{"formula": "rock-salt tin monotelluride", "sg": "Fm-3m", "experiment": "a = 6.298 Å (cubic), density = 6.51 g/cm³ (NaCl structure)", "xc": "GGA-PBEsol", "unit-cell parameter a [Å]": 6.276, "volumetric mass density [g cm⁻³]": 6.620, "average nearest-neighbor distance [Å]": 3.138, "shortest interatomic contact [Å]": 3.138}
{"formula": "(11-20)-oriented CdHgSeTe surface", "sg": "R3m", "case": "thickness t = 8.9 Å", "xc": "HSE06+D3(BJ)", "ionization energy [eV]": 5.75}
{"formula": "(110)-oriented LaPtGe surface", "sg": "I4_1md", "case": "thickness t = 7.5 Å", "xc": "GGA-PBE", "remark": "doubtful: it includes the strain energy of another functional's geometry", "surface energy σ [J m⁻²]": 0.99}
{"formula": "WSSe", "sg": "R3m", "case": "2D sheet, 3 ML", "xc": "LAK", "harmonic mean of the directional hole effective masses [m_e]": 0.876}
{"formula": "TiNiGe2", "sg": "Pmn21", "xc": "SevenNet-0 (machine-learned potential)", "remark": "doubtful: it relaxed to a cell whose proportions differ from the given one's by over 8%", "average volume per atom [Å³ per atom]": 14.8}
{"formula": "HfSnS2Te2", "sg": "Pm", "case": "2D sheet, 2 ML", "xc": "GGA-PBEsol", "electronic density of states near the Fermi level (within about 0.2 eV) [states/eV per atom]": 0.246}
{"formula": "AlInO3", "sg": "R3c", "case": "(11-20) surface, 7.8 Å film", "xc": "DFT-LDA", "electron affinity (EA) [eV]": 5.35}
{"formula": "(111)-oriented NiAg3 surface", "sg": "Pm-3m", "case": "thickness t = 9.2 Å", "xc": "GGA-PBE", "surface energy σ [J m⁻²]": 0.88}
{"formula": "HfSnSi2O8", "sg": "Cmm2", "xc": "GGA-PBEsol", "computed electronic band gap [eV]": 2.17}
{"formula": "BiGaO3", "sg": "R3c", "case": "neutral vacant oxygen site (Va_O), 30-atom cell, chemical potentials of the pure elements", "xc": "MACE-MPA-0 (machine-learned potential)", "defect formation enthalpy ΔHf [eV]": 3.84}
{"formula": "SrSiN2", "sg": "Cmce", "xc": "GGA-PBEsol", "electron band mass [m_e]": 0.42}
{"formula": "Al2InGaN4", "sg": "Cm", "xc": "r2SCAN meta-GGA", "average volume per atom [Å³ per atom]": 11.9}
{"formula": "(11-20)-oriented ordered Mg0.75Zn0.25O surface", "sg": "R-3m", "case": "thickness t = 4.5 Å", "xc": "GGA-PBEsol", "ionization energy [eV]": 4.34}
{"formula": "ordered Hf0.75Zr0.25Se2", "case": "2D sheet", "xc": "GGA-PBEsol", "remark": "doubtful", "electron band mass [m_e]": 0.35}
{"formula": "(010)-oriented AlBNP surface", "sg": "Cm", "case": "thickness t = 7.7 Å", "xc": "PET-OMat-S (machine-learned potential)", "surface energy σ [J m⁻²]": 0.71}
{"formula": "ordered Sn0.25Si0.125Ge0.625", "sg": "P3m1", "xc": "r2SCAN meta-GGA", "ΔHf [eV/atom]": 0.08}
{"formula": "MgSnGe4O6", "case": "2D sheet", "xc": "GGA-PBEsol", "average nearest-neighbor distance [Å]": 2.018, "thickness between the outermost atoms [Å]": 2.312, "unit-cell parameter a [Å]": 5.199, "unit-cell parameter b [Å]": 15.53, "average distance between Sn and its 4 nearest neighbours [Å]": 2.234, "average distance between Ge and its 4 nearest neighbours [Å]": 2.075}
{"formula": "(001)-oriented FeTi2S4 surface", "sg": "C2/m", "case": "thickness t = 15.0 Å", "xc": "GGA-PBE", "remark": "doubtful", "electron work function [eV]": 5.04}
{"formula": "(110)-oriented MgIr2Si surface", "sg": "Fm-3m", "case": "thickness t = 6.3 Å", "xc": "optB88-vdW", "electron work function [eV]": 4.69}
{"formula": "ZrAg", "sg": "R-3m", "case": "neutral vacant zirconium site (Va_Zr), 32-atom simulation cell, Zr-rich chemical potentials", "xc": "r2SCAN meta-GGA", "defect formation enthalpy ΔHf [eV]": 1.20}
{"formula": "Nb2TiVSe8", "sg": "C2/m", "xc": "vdW-DF-C09", "net magnetic moment μ [Bohr magnetons per atom]": 0.16}
{"formula": "TaCu", "sg": "R-3m", "xc": "GGA-PBEsol", "unit-cell parameter a [Å]": 2.755, "length of lattice vector c [Å]": 13.66, "volumetric mass density [g cm⁻³]": 13.56, "average nearest-neighbor distance [Å]": 2.755, "shortest interatomic contact [Å]": 2.755}
{"formula": "(001)-oriented gamma-tin(II) fluoride surface", "sg": "P4_12_12", "case": "thickness t = 12.4 Å", "xc": "HSE06 hybrid DFT", "computed Eg (direct) [eV]": 5.107}
{"formula": "(11-20)-oriented wurtzite zinc(II) sulfide surface", "case": "thickness t = 7.7 Å", "xc": "r2SCAN meta-GGA", "surface energy σ [J m⁻²]": 0.49}
{"formula": "4H-Ge", "sg": "P63/mmc", "case": "neutral Ge interstitial, 32-atom cell, from the pure elements", "xc": "GGA-PBE", "remark": "doubtful", "defect formation enthalpy ΔHf [eV]": 2.51}
{"formula": "KPb2", "sg": "Fd-3m", "xc": "SCAN", "electronic density of states near the Fermi level (within about 0.4 eV) [states/eV per atom]": 0.373}
{"formula": "Mg2CdHg2S5", "sg": "I-4m2", "xc": "DFT-LDA", "ΔHf [eV/atom]": -0.83}
{"formula": "(001)-oriented Cu4TiS4 surface", "sg": "I-42m", "case": "thickness t = 5.3 Å", "xc": "GGA-PBE", "computed Eg (direct) [eV]": 1.158}
{"formula": "Zn3HgCd4Te8", "sg": "C2", "xc": "GGA-PBEsol", "ΔHf [eV/atom]": -0.35}
{"formula": "luzonite-type InGa3P4", "sg": "P-43m", "xc": "GGA-PBEsol", "excess enthalpy over a mechanical mixture of F-43m GaP and F-43m InP [meV per atom]": 21.04}
{"formula": "(001)-oriented Hf2NbN3 surface", "sg": "Immm", "case": "thickness t = 4.7 Å", "xc": "GGA-PBEsol", "surface energy σ [J m⁻²]": 2.99}
{"formula": "Cs5Sr2Sb3", "sg": "I4/mmm", "xc": "GGA-PBEsol", "harmonic mean of the directional hole effective masses [m_e]": 0.589, "VRH shear modulus G [GPa]": 8.78, "polycrystalline Young's modulus (Hill) [GPa]": 22.17, "elastic stiffness constant C11 [GPa]": 28.34, "elastic stiffness constant C12 [GPa]": 10.78}